{"compound": "TaNb4", "space_group": "I4/m", "method": "GGA-PBEsol", "density of states within about 0.4 eV of the Fermi level [states/eV per atom]": 1.380}
{"compound": "Ca2Cu4GeAs3", "space_group": "C222", "system": "Pb substituting for As (4-fold site), 1 in 9", "method": "r2SCAN+SOC", "density of states within about 0.4 eV of the Fermi level [states/eV per atom]": 0.261}
{"compound": "LaY3Ni8", "space_group": "Cm", "system": "neutral nickel-site vacancy (V_{Ni}) (site 3 of 4), 36-atom cell", "method": "mBEEF", "density of states within about 0.4 eV of the Fermi level [states/eV per atom]": 0.641}
{"compound": "Ta2W3", "system": "thin film exposing the (001) face, about 8 Å thick ({100} on the underlying cubic axes), with Nb for the outermost W", "method": "GGA-PBEsol", "mean distance to the nearest neighbour [Å]": 2.761, "height between the outermost atoms [Å]": 6.389, "distance from a replaced site to the nearest atom of the rest of the film [Å]": 2.757}